Computed values

As₃La₄O₂Sr₂ (I4/mmm)
functional: r²SCAN+rVV10
permittivity at 633 nm (ε1): 5.4
permittivity at 633 nm (ε2): 5.0

AlNi₃Y₃ (Cmcm)
functional: DFT (r2SCAN)
permittivity at 633 nm (ε1): -3.2
permittivity at 633 nm (ε2): 17

Ga₄RhSc (Cmcm)
functional: DFT (r2SCAN)
permittivity at 633 nm (ε1): -2.1
permittivity at 633 nm (ε2): 27

Cr₂Zr (Cmcm)
functional: DFT (r2SCAN)
permittivity at 633 nm (ε1): 3.3
permittivity at 633 nm (ε2): 25

Cu₃InTe₄ (P4̄m2)
functional: r²SCAN+rVV10
permittivity at 633 nm (ε1): 2.9
permittivity at 633 nm (ε2): 4.0

Ag₅Y₂Zn₅ (Pmmm)
functional: DFT (r2SCAN)
permittivity at 633 nm (ε1): -11
permittivity at 633 nm (ε2): 9.3

CuPt₂Te₄ (Cmmm)
functional: r²SCAN+rVV10
permittivity at 633 nm (ε1): 4.2
permittivity at 633 nm (ε2): 16

Pd5InGe (P4/mmm)
functional: DFT (r2SCAN)
permittivity at 633 nm (ε1): -10
permittivity at 633 nm (ε2): 25